Formula & Symmetry & Method & Result \\
\hline
Y6NiIn2 & P-62m & r2SCAN meta-GGA & C11 89.9 GPa; C12 43.3 GPa; C13 39.4 GPa; C33 90.1 GPa; C44 38.0 GPa \\
orthorhombic TaMoRuPt & #47 & r2SCAN meta-GGA & C11 466 GPa; C12 209 GPa; C13 197 GPa; C22 381 GPa; C23 260 GPa; C33 378 GPa \\
monoclinic Y4GeSiTe2 & #10 & r2SCAN+rVV10 & C11 121 GPa; C12 34.1 GPa; C13 43.1 GPa; C22 120 GPa; C23 43.0 GPa; C33 111 GPa \\
tetragonal Ca2LaAg3 & #123 & r2SCAN meta-GGA & C11 55.4 GPa; C12 34.4 GPa; C13 35.0 GPa; C33 65.4 GPa; C44 20.3 GPa; C66 21.5 GPa \\
monoclinic Ca2Ag3Au2 & #12 & r2SCAN meta-GGA & C44 37.7 GPa; C55 19.6 GPa; C66 25.8 GPa; C15 0.5 GPa; C25 13.7 GPa; C35 -1.9 GPa \\
rhombohedral SrAg6F8 & #148 & r2SCAN meta-GGA & C15 8.1 GPa \\
triclinic C12H8O14Sr2 & #2 & r2SCAN+rVV10 & C45 -9.1 GPa; C46 3.1 GPa; C56 1.6 GPa \\
hexagonal SrPt3Ag2 & #191 & r2SCAN meta-GGA & C11 210 GPa; C12 90.8 GPa; C13 82.8 GPa; C33 255 GPa; C44 44.4 GPa \\